compound	symmetry	functional	total (electronic + ionic) dielectric constant	observed
SrGa2S4 (strontium gallium sulfide)	Cccm	DFT-r2SCAN	8.8	SrGa2S4 (orthorhombic, Fddd): static permittivity 14